Simulation summary

ωB97X-D3(BJ) gives the gas-phase reaction Hf(CH3O)(MeCp)2(CH3) + HOSiH2OSiH2OH → Hf(OSiH2OSiH2OH)(CH3O)(MeCp)2 + CH4 (second reactant: a molecular model of a pair of neighbouring silanols; surface modeled: silica) a first reactant's reacting Hf–C bond length of 2.27 Å, a Mayer bond order (MBO) of the reactive Hf–C bond in the first reactant of 1.07, a Hirshfeld atomic charge on hafnium in reactant 1 of 0.56 e, a r(H-O) for the reacting bond of reactant 2 of 0.97 Å and a MBO(H–O) for the reacting bond in the second reactant of 0.93.
HSE06 on r²SCAN geometries gives a Zn atom (neighbours O at 1.93, 1.99, 2.05 and 2.08 Å; nearest metal Ga at 2.88 Å; 2.45 Å from the defect) at interstitial H (charge +1; as a hydroxyl; nearest metals Ga at 2.4 Å, Ga at 2.4 Å, Zn at 2.4 Å, Ga at 2.7 Å and Zn at 2.8 Å) in amorphous In-Ga-Zn oxide (In:Ga:Zn = 1:2:1) (remark: such values missed their lab check; a learned potential made the glass) a C_Q(⁶⁷Zn) of -19.1 MHz and an asymmetry parameter of the nuclear quadrupole interaction of 0.76.